First-principles data

| Compound | Symmetry | System | Method | Remark | Result |
|---|---|---|---|---|---|
| quartz (SiO2) | P3221 | bismuth atom occupying a silicon lattice site, spin-polarized, total moment 1 μB at charge state 0 and 0 μB at charge state -1 | HISS | one vibration describes it poorly; such barriers missed their lab check, and real ones can be far lower | Marcus barrier for valence-band hole capture by the -1 charge state 0.94 eV |
| InGaZnO4 quenched into the amorphous state at 270 K ps⁻¹ | - | O atom (bonded to 2 In and 2 Zn; 2.69 Å from the defect) at an O vacancy holding two H (charge 0; as two H on metals; the missing O was bonded to 2 Ga and 1 Zn; nearest metals Zn at 1.8 Å, Ga at 2.0 Å, Ga at 2.2 Å, In at 3.6 Å and Zn at 3.7 Å) | HSE06 on r²SCAN geometries | such values missed their lab check; a learned potential made the glass; includes a lasting rearrangement of the glass | ¹⁷O quadrupolar coupling constant C_Q 1.24 MHz |